Relaxed structures from a DFT study of the reaction Ga-O-H* + SiH(NMe2)3 → Ga-O-SiH(NMe2)2* + HNMe2 (next cycle's ligand exchange; following O-H* + GaMe3 → O-GaMe2* + CH4 and then O-GaMe2* + H2O → O-GaMe(OH)* + CH4 and then O-GaMe(OH)* + H2O → O-Ga(OH)2* + CH4; the grafted Ga is bonded to one O and one OH of the surface) on α-cristobalite SiO2(101) with 4.9 single silanols per nm²

They can include metastable forms, forms that only their symmetry keeps from distorting, and reference structures, such as a clean host or a free molecule. Many lattices were held, and may come from another functional. Learned potentials proposed many of the starting structures, and made any amorphous part.

A slab (4 C, 1 Ga, 29 H, 2 N, 66 O and 33 Si atoms), relaxed in r2SCAN+rVV10 with the first 40 atoms held:
135
Lattice="12.8567 0 0 -2.0524 12.6918 0 0 0 27.5" pbc="T T F"
H 7.08 2.814 6
H 3.353 5.987 6
H -0.375 9.16 6
H 8.755 12.333 6
H 1.73 0.184 6.474
H 10.859 3.357 6.474
H 7.132 6.53 6.474
H 3.405 9.703 6.474
O 5.86 1.102 7.332
O 2.133 4.275 7.332
O 11.262 7.448 7.332
O 7.535 10.621 7.332
Si 6.589 2.542 7.355
Si 2.862 5.715 7.355
Si -0.866 8.888 7.355
Si 8.264 12.061 7.355
Si 2.254 0.294 7.843
O 9.266 0.518 7.774
Si 11.383 3.467 7.843
O 5.539 3.691 7.774
Si 7.656 6.64 7.843
O 1.812 6.864 7.774
Si 3.929 9.813 7.843
O 10.942 10.037 7.774
O 0 2.816 7.898
O 9.129 5.989 7.898
O 5.402 9.162 7.898
O 1.675 12.335 7.898
Si 5.232 0.017 8.345
O 2.383 1.84 8.29
Si 1.505 3.19 8.345
O 11.512 5.013 8.29
Si 10.634 6.363 8.345
O 7.785 8.186 8.29
Si 6.907 9.536 8.345
O 4.058 11.358 8.29
O 7.806 2.577 8.414
O 4.078 5.75 8.414
O 0.351 8.923 8.414
O 9.48 12.096 8.414
Si 1.643 8.064 8.846
Si 9.105 1.717 8.86
O 10.409 2.671 8.867
Si 5.377 4.898 8.862
O 6.686 5.844 8.864
O 2.954 9.012 8.869
Si 10.78 11.238 8.853
O -0.774 12.194 8.865
O 5.239 0.662 9.828
O 1.547 3.817 9.829
O 10.657 6.992 9.83
O 6.992 10.159 9.827
O 1.371 7.467 10.32
O 10.577 10.661 10.346
O 8.912 1.153 10.371
O 5.177 4.401 10.389
O 0.085 2.124 11.215
O 5.533 8.442 11.181
O 1.747 11.647 11.192
Si 4.566 0.378 11.268
Si 0.874 3.54 11.262
O 9.258 5.28 11.252
Si 10.011 6.719 11.278
Si 6.327 9.848 11.255
O 5.278 11.051 11.545
O -0.16 4.738 11.588
O 8.974 7.903 11.634
O 3.588 1.588 11.678
Si 1.908 7.652 11.831
Si 9.383 1.325 11.915
Si 5.631 4.592 11.936
O 3.384 7.014 11.941
Si 11.077 10.848 11.876
O 7.111 3.987 12.145
O -0.311 10.219 12.077
O 10.868 0.752 12.157
O 2.051 9.209 12.223
Si 4.868 7.519 12.346
Si 1.235 10.606 12.345
O -1.666 12.411 12.271
O 5.764 0.344 12.373
Si 12.427 1.104 12.374
O 9.428 2.875 12.359
O 2.012 3.552 12.408
Si 8.664 4.299 12.404
O 5.715 6.134 12.437
O 11.181 6.739 12.396
O 7.445 9.867 12.419
Si -0.367 5.856 12.74
Si 5.032 12.174 12.661
O 8.352 0.457 12.842
Si 3.348 2.728 12.819
O 0.911 6.848 12.827
Si 8.792 9.032 12.792
O 10.029 10.072 12.827
O 4.605 3.749 12.857
O 4.881 8.437 13.681
O -0.185 1.816 13.825
O 1.502 11.281 13.767
O 8.867 5.022 13.854
H 4.87 10.33 13.987
O 4.642 11.295 14.047
H 0.717 1.749 14.174
H -0.41 4.193 14.236
H 9.776 5.048 14.188
O -0.684 5.118 14.16
O 8.664 8.339 14.247
O 3.016 2.096 14.264
H 8.479 7.392 14.259
H 4.388 8.093 14.551
H 3.678 1.535 14.736
H 4.109 5.72 14.746
H 2.425 6.254 14.935
H -0.375 8.243 14.852
Ga 2.837 11.448 14.96
H 0.447 9.765 15.213
C 3.387 6.166 15.441
O 4.829 0.481 15.487
C 0.063 8.848 15.658
H 5.896 6.953 15.901
N 3.857 7.493 15.861
O 3.056 10.105 16.112
H 5.272 0.682 16.315
H 3.282 5.477 16.29
H 0.236 6.2 16.333
N 1.113 8.126 16.349
H -0.751 9.115 16.348
C 5.146 7.394 16.565
Si 2.713 8.62 16.63
H 5.494 8.39 16.852
C 0.627 6.943 17.039
H 5.07 6.776 17.468
H 1.428 6.471 17.618
H -0.178 7.203 17.742
H 3.035 8.542 18.079

A slab (4 C, 1 Ga, 29 H, 2 N, 66 O and 33 Si atoms), relaxed in r2SCAN+rVV10 with the first 40 atoms held:
135
Lattice="12.8567 0 0 -2.0524 12.6918 0 0 0 27.5" pbc="T T F"
H 7.08 2.814 6
H 3.353 5.987 6
H -0.375 9.16 6
H 8.755 12.333 6
H 1.73 0.184 6.474
H 10.859 3.357 6.474
H 7.132 6.53 6.474
H 3.405 9.703 6.474
O 5.86 1.102 7.332
O 2.133 4.275 7.332
O 11.262 7.448 7.332
O 7.535 10.621 7.332
Si 6.589 2.542 7.355
Si 2.862 5.715 7.355
Si -0.866 8.888 7.355
Si 8.264 12.061 7.355
Si 2.254 0.294 7.843
O 9.266 0.518 7.774
Si 11.383 3.467 7.843
O 5.539 3.691 7.774
Si 7.656 6.64 7.843
O 1.812 6.864 7.774
Si 3.929 9.813 7.843
O 10.942 10.037 7.774
O 0 2.816 7.898
O 9.129 5.989 7.898
O 5.402 9.162 7.898
O 1.675 12.335 7.898
Si 5.232 0.017 8.345
O 2.383 1.84 8.29
Si 1.505 3.19 8.345
O 11.512 5.013 8.29
Si 10.634 6.363 8.345
O 7.785 8.186 8.29
Si 6.907 9.536 8.345
O 4.058 11.358 8.29
O 7.806 2.577 8.414
O 4.078 5.75 8.414
O 0.351 8.923 8.414
O 9.48 12.096 8.414
Si 1.644 8.063 8.845
Si 9.106 1.718 8.86
O 10.409 2.672 8.868
Si 5.378 4.899 8.863
O 6.687 5.844 8.864
O 2.953 9.014 8.868
Si 10.781 11.238 8.852
O -0.775 12.195 8.865
O 5.229 0.652 9.832
O 1.536 3.821 9.829
O 10.656 6.993 9.828
O 6.996 10.165 9.824
O 1.381 7.457 10.315
O 10.586 10.657 10.345
O 8.912 1.158 10.373
O 5.183 4.408 10.393
O 0.064 2.149 11.226
O 5.495 8.47 11.158
Si 6.308 9.866 11.242
Si 4.554 0.405 11.277
Si 0.858 3.563 11.264
O 9.233 5.298 11.253
Si 9.994 6.733 11.271
O 1.709 11.689 11.255
O 5.273 11.084 11.521
O -0.17 4.767 11.59
O 8.961 7.927 11.606
O 3.599 1.641 11.663
Si 1.9 7.666 11.829
Si 9.377 1.34 11.918
Si 5.625 4.616 11.943
Si 11.067 10.859 11.88
O 3.374 7.028 11.978
O -0.328 10.227 12.116
O 10.858 0.765 12.172
O 7.099 4.002 12.177
O 2.047 9.229 12.19
Si 4.865 7.544 12.34
O -1.674 12.426 12.256
O 5.756 0.369 12.377
Si 12.42 1.118 12.381
O 9.418 2.892 12.354
O 1.995 3.577 12.412
Si 8.655 4.315 12.413
O 5.721 6.165 12.422
O 11.155 6.758 12.397
O 7.415 9.871 12.418
Si 1.221 10.611 12.386
Si 5.024 12.195 12.65
Si -0.386 5.886 12.742
O 8.344 0.475 12.847
Si 3.339 2.764 12.815
O 0.886 6.885 12.825
Si 8.773 9.044 12.773
O 9.997 10.097 12.819
O 4.583 3.8 12.869
O 4.922 8.474 13.665
O -0.185 1.809 13.837
O 1.498 11.207 13.838
O 8.878 5.037 13.861
H 4.847 10.319 13.914
O 4.638 11.288 14.019
H 0.723 1.749 14.175
H 9.793 5.067 14.179
O -0.707 5.157 14.165
H 8.504 7.377 14.222
O 8.649 8.331 14.219
O 3.012 2.108 14.25
H -0.388 4.252 14.273
H 4.587 8.155 14.628
H 3.689 1.555 14.713
H 2.872 6.456 14.801
Ga 2.856 11.481 14.979
H 2.122 8.014 15.197
O 4.878 0.544 15.42
H 6.408 9.191 15.473
H 5.062 5.926 15.602
C 2.75 7.211 15.585
N 4.07 7.745 15.97
H 6.853 10.788 16.097
O 3.04 10.227 16.234
H 5.253 0.748 16.28
H 2.237 6.74 16.434
C 4.958 6.659 16.41
C 6.649 9.744 16.382
H 5.945 7.054 16.653
H 7.581 9.323 16.778
Si 3.987 9.179 17.01
H 4.56 6.139 17.29
N 5.582 9.647 17.364
H 3.34 8.844 18.3
H 6.092 11.394 18.456
C 5.902 10.321 18.609
H 6.803 9.887 19.063
H 5.082 10.218 19.323

A slab (4 C, 1 Ga, 29 H, 2 N, 66 O and 33 Si atoms), relaxed in r2SCAN+rVV10 with the first 40 atoms held:
135
Lattice="12.8567 0 0 -2.0524 12.6918 0 0 0 27.5" pbc="T T F"
H 7.08 2.814 6
H 3.353 5.987 6
H -0.375 9.16 6
H 8.755 12.333 6
H 1.73 0.184 6.474
H 10.859 3.357 6.474
H 7.132 6.53 6.474
H 3.405 9.703 6.474
O 5.86 1.102 7.332
O 2.133 4.275 7.332
O 11.262 7.448 7.332
O 7.535 10.621 7.332
Si 6.589 2.542 7.355
Si 2.862 5.715 7.355
Si -0.866 8.888 7.355
Si 8.264 12.061 7.355
Si 2.254 0.294 7.843
O 9.266 0.518 7.774
Si 11.383 3.467 7.843
O 5.539 3.691 7.774
Si 7.656 6.64 7.843
O 1.812 6.864 7.774
Si 3.929 9.813 7.843
O 10.942 10.037 7.774
O 0 2.816 7.898
O 9.129 5.989 7.898
O 5.402 9.162 7.898
O 1.675 12.335 7.898
Si 5.232 0.017 8.345
O 2.383 1.84 8.29
Si 1.505 3.19 8.345
O 11.512 5.013 8.29
Si 10.634 6.363 8.345
O 7.785 8.186 8.29
Si 6.907 9.536 8.345
O 4.058 11.358 8.29
O 7.806 2.577 8.414
O 4.078 5.75 8.414
O 0.351 8.923 8.414
O 9.48 12.096 8.414
Si 1.643 8.063 8.846
Si 9.105 1.718 8.86
O 10.409 2.672 8.869
Si 5.378 4.898 8.862
O 6.687 5.844 8.864
O 2.954 9.012 8.869
Si 10.78 11.238 8.852
O -0.774 12.194 8.865
O 5.238 0.661 9.829
O 1.546 3.814 9.83
O 10.655 6.99 9.831
O 6.995 10.16 9.825
O 1.37 7.466 10.319
O 10.578 10.662 10.346
O 8.911 1.153 10.37
O 5.181 4.404 10.391
O 0.074 2.129 11.217
O 5.529 8.446 11.176
O 1.735 11.656 11.197
Si 4.562 0.383 11.268
Si 0.869 3.542 11.262
O 9.25 5.284 11.256
Si 10.007 6.721 11.279
Si 6.324 9.852 11.25
O 5.275 11.056 11.536
O -0.162 4.744 11.585
O 8.974 7.908 11.635
O 3.59 1.598 11.676
Si 1.905 7.655 11.83
Si 9.377 1.325 11.916
Si 5.628 4.6 11.94
O 3.38 7.018 11.944
Si 11.072 10.852 11.878
O -0.318 10.222 12.089
O 10.861 0.753 12.163
O 7.105 3.993 12.163
O 2.047 9.213 12.218
Si 4.864 7.528 12.343
Si 1.231 10.609 12.349
O -1.67 12.416 12.271
O 5.758 0.343 12.375
Si 12.421 1.107 12.376
O 9.421 2.876 12.356
O 2.002 3.55 12.412
Si 8.661 4.301 12.41
O 5.713 6.143 12.437
O 11.177 6.74 12.399
O 7.438 9.871 12.418
Si -0.368 5.86 12.74
Si 5.027 12.173 12.658
O 8.345 0.458 12.842
Si 3.345 2.734 12.818
O 0.908 6.854 12.828
Si 8.786 9.037 12.792
O 10.021 10.079 12.829
O 4.595 3.763 12.858
O 4.873 8.451 13.675
O -0.19 1.817 13.828
O 1.502 11.274 13.773
O 8.877 5.019 13.861
H 4.859 10.314 13.965
O 4.639 11.283 14.038
H 0.714 1.751 14.172
H -0.403 4.195 14.233
H 9.788 5.037 14.189
O -0.679 5.119 14.16
O 8.646 8.344 14.245
O 3.018 2.098 14.263
H 8.504 7.39 14.26
H 4.388 8.105 14.551
H 3.682 1.537 14.731
H 4.14 5.725 14.77
H 2.452 6.251 14.949
H -0.363 8.225 14.873
Ga 2.842 11.446 14.961
H 0.472 9.747 15.201
O 4.839 0.481 15.482
C 3.414 6.175 15.458
C 0.083 8.842 15.666
H 5.923 6.993 15.885
N 3.877 7.51 15.863
O 3.059 10.114 16.127
H 5.278 0.682 16.313
H 3.311 5.495 16.315
H 0.263 6.195 16.356
N 1.129 8.125 16.367
H -0.726 9.128 16.353
C 5.174 7.429 16.555
Si 2.729 8.626 16.642
H 5.513 8.429 16.834
C 0.641 6.946 17.061
H 5.113 6.814 17.462
H 1.436 6.486 17.655
H -0.176 7.209 17.749
H 3.056 8.54 18.089

A slab (4 C, 1 Ga, 29 H, 2 N, 66 O and 33 Si atoms), relaxed in r2SCAN+rVV10 with the first 40 atoms held:
135
Lattice="12.8567 0 0 -2.0524 12.6918 0 0 0 27.5" pbc="T T F"
H 7.08 2.814 6
H 3.353 5.987 6
H -0.375 9.16 6
H 8.755 12.333 6
H 1.73 0.184 6.474
H 10.859 3.357 6.474
H 7.132 6.53 6.474
H 3.405 9.703 6.474
O 5.86 1.102 7.332
O 2.133 4.275 7.332
O 11.262 7.448 7.332
O 7.535 10.621 7.332
Si 6.589 2.542 7.355
Si 2.862 5.715 7.355
Si -0.866 8.888 7.355
Si 8.264 12.061 7.355
Si 2.254 0.294 7.843
O 9.266 0.518 7.774
Si 11.383 3.467 7.843
O 5.539 3.691 7.774
Si 7.656 6.64 7.843
O 1.812 6.864 7.774
Si 3.929 9.813 7.843
O 10.942 10.037 7.774
O 0 2.816 7.898
O 9.129 5.989 7.898
O 5.402 9.162 7.898
O 1.675 12.335 7.898
Si 5.232 0.017 8.345
O 2.383 1.84 8.29
Si 1.505 3.19 8.345
O 11.512 5.013 8.29
Si 10.634 6.363 8.345
O 7.785 8.186 8.29
Si 6.907 9.536 8.345
O 4.058 11.358 8.29
O 7.806 2.577 8.414
O 4.078 5.75 8.414
O 0.351 8.923 8.414
O 9.48 12.096 8.414
Si 1.644 8.064 8.844
Si 9.106 1.718 8.86
O 10.409 2.672 8.868
Si 5.378 4.899 8.863
O 6.687 5.845 8.864
O 2.954 9.015 8.869
Si 10.781 11.238 8.852
O -0.775 12.195 8.865
O 5.23 0.652 9.832
O 1.536 3.821 9.829
O 10.657 6.994 9.828
O 6.995 10.164 9.824
O 1.381 7.457 10.314
O 10.587 10.655 10.344
O 8.916 1.157 10.373
O 5.18 4.406 10.393
O 0.067 2.15 11.23
O 5.497 8.469 11.162
Si 6.31 9.865 11.244
Si 4.556 0.405 11.277
Si 0.859 3.564 11.266
O 9.233 5.298 11.25
Si 9.994 6.733 11.27
O 1.711 11.689 11.254
O 5.274 11.082 11.524
O -0.169 4.768 11.591
O 8.96 7.926 11.606
O 3.6 1.641 11.663
Si 1.902 7.667 11.827
Si 9.381 1.341 11.918
Si 5.625 4.614 11.942
Si 11.07 10.856 11.879
O 3.375 7.027 11.975
O -0.324 10.224 12.114
O 10.862 0.766 12.176
O 7.099 4 12.172
O 2.052 9.229 12.187
Si 4.866 7.54 12.341
O -1.671 12.424 12.252
O 5.758 0.369 12.377
Si 12.424 1.116 12.383
O 9.421 2.893 12.353
O 1.998 3.581 12.411
Si 8.655 4.315 12.41
O 5.722 6.162 12.422
O 11.153 6.757 12.397
O 7.418 9.871 12.419
Si 1.223 10.611 12.384
Si 5.027 12.196 12.65
Si -0.386 5.888 12.743
O 8.346 0.477 12.845
Si 3.339 2.763 12.816
O 0.885 6.888 12.821
Si 8.775 9.043 12.773
O 10.001 10.095 12.819
O 4.585 3.798 12.871
O 4.922 8.468 13.668
O -0.175 1.802 13.841
O 1.502 11.207 13.836
O 8.874 5.039 13.858
H 4.858 10.327 13.925
O 4.644 11.295 14.024
H 0.735 1.744 14.173
O 3.009 2.106 14.249
H 9.787 5.066 14.18
O -0.706 5.165 14.168
H 8.509 7.375 14.222
O 8.651 8.33 14.22
H -0.374 4.266 14.286
H 4.577 8.148 14.622
H 3.685 1.55 14.712
H 2.833 6.472 14.773
Ga 2.859 11.48 14.978
H 2.105 8.04 15.175
O 4.864 0.542 15.42
H 6.402 9.142 15.488
H 5.006 5.899 15.583
C 2.715 7.222 15.563
N 4.04 7.729 15.967
H 6.894 10.714 16.139
O 3.051 10.225 16.229
H 5.253 0.761 16.27
C 4.905 6.623 16.4
H 2.183 6.751 16.4
C 6.652 9.674 16.407
H 5.896 6.999 16.658
H 7.567 9.217 16.806
Si 3.974 9.159 17.011
H 4.491 6.096 17.27
N 5.574 9.599 17.378
H 3.312 8.837 18.296
H 6.126 11.32 18.491
C 5.9 10.252 18.632
H 6.782 9.787 19.091
H 5.07 10.171 19.338

A slab (4 C, 1 Ga, 29 H, 2 N, 66 O and 33 Si atoms), relaxed in r2SCAN+rVV10 with the first 40 atoms held:
135
Lattice="12.8567 0 0 -2.0524 12.6918 0 0 0 27.5" pbc="T T F"
H 7.08 2.814 6
H 3.353 5.987 6
H -0.375 9.16 6
H 8.755 12.333 6
H 1.73 0.184 6.474
H 10.859 3.357 6.474
H 7.132 6.53 6.474
H 3.405 9.703 6.474
O 5.86 1.102 7.332
O 2.133 4.275 7.332
O 11.262 7.448 7.332
O 7.535 10.621 7.332
Si 6.589 2.542 7.355
Si 2.862 5.715 7.355
Si -0.866 8.888 7.355
Si 8.264 12.061 7.355
Si 2.254 0.294 7.843
O 9.266 0.518 7.774
Si 11.383 3.467 7.843
O 5.539 3.691 7.774
Si 7.656 6.64 7.843
O 1.812 6.864 7.774
Si 3.929 9.813 7.843
O 10.942 10.037 7.774
O 0 2.816 7.898
O 9.129 5.989 7.898
O 5.402 9.162 7.898
O 1.675 12.335 7.898
Si 5.232 0.017 8.345
O 2.383 1.84 8.29
Si 1.505 3.19 8.345
O 11.512 5.013 8.29
Si 10.634 6.363 8.345
O 7.785 8.186 8.29
Si 6.907 9.536 8.345
O 4.058 11.358 8.29
O 7.806 2.577 8.414
O 4.078 5.75 8.414
O 0.351 8.923 8.414
O 9.48 12.096 8.414
Si 1.65 8.065 8.845
Si 10.779 11.239 8.848
Si 9.108 1.72 8.851
O 10.409 2.677 8.867
Si 5.376 4.892 8.856
O 6.681 5.847 8.867
O 2.954 9.019 8.869
O -0.773 12.192 8.868
O 5.255 0.687 9.813
O 1.559 3.825 9.827
O 10.651 6.994 9.833
O 6.914 10.145 9.844
O 8.944 1.131 10.35
O 1.436 7.459 10.327
O 10.556 10.662 10.338
O 5.171 4.323 10.354
O 0.134 2.118 11.211
O 1.845 11.624 11.166
Si 4.607 0.384 11.257
Si 0.911 3.539 11.271
O 9.218 5.324 11.261
Si 10.008 6.737 11.289
O 5.52 8.467 11.327
Si 6.313 9.877 11.316
O -0.125 4.73 11.618
O 3.564 1.541 11.666
O 9.006 7.944 11.663
O 5.29 11.077 11.698
Si 1.954 7.645 11.844
Si -1.728 10.84 11.841
Si 9.457 1.348 11.872
Si 5.677 4.485 11.886
O 3.417 6.996 12.049
O -0.257 10.192 11.953
O 10.925 0.728 12.121
O 7.151 3.852 12.063
O 2.111 9.202 12.238
O -1.596 12.398 12.248
O 9.557 2.911 12.251
O 5.796 6.038 12.319
Si 1.275 10.593 12.294
O 5.804 0.435 12.351
Si 12.481 1.084 12.357
O 2.053 3.541 12.415
Si 8.678 4.264 12.368
O 11.184 6.718 12.401
Si 4.94 7.405 12.417
O 7.5 9.924 12.413
Si 5.07 12.293 12.732
O 8.411 0.561 12.832
Si 3.373 2.682 12.811
O 4.656 3.671 12.841
Si -0.348 5.863 12.752
O 0.909 6.884 12.821
Si 8.837 9.089 12.804
O 10.121 10.07 12.842
O 1.438 11.276 13.72
O -0.144 1.775 13.819
O 8.784 4.899 13.858
O 5.143 7.998 13.909
H 0.77 1.741 14.145
H 9.664 5.129 14.18
O -0.619 5.159 14.196
O 4.693 11.707 14.227
O 3.035 2.048 14.258
H -0.391 4.223 14.265
O 8.705 8.468 14.293
H 4.503 8.572 14.376
H 7.939 7.909 14.458
H 5.162 10.931 14.561
H 3.637 1.428 14.728
H 2.583 7.26 14.809
H 0.623 8.929 15.05
Ga 2.547 11.258 15.133
O 3.588 9.699 15.501
H -0.483 10.238 15.485
H 3.138 5.856 15.725
H 1.402 6.253 15.654
C 2.411 6.679 15.715
O 4.651 0.27 15.775
H 5.549 0.615 15.771
C 0.241 9.523 15.885
H -0.262 8.851 16.588
N 1.349 10.241 16.556
Si 2.804 9.182 16.834
N 2.57 7.515 16.895
H 0.123 11.775 17.318
C 0.845 11.041 17.684
C 2.377 6.799 18.142
H 3.351 9.63 18.134
H 3.089 5.967 18.222
H 1.363 6.382 18.211
H 1.666 11.579 18.157
H 0.35 10.404 18.427
H 2.533 7.462 18.996
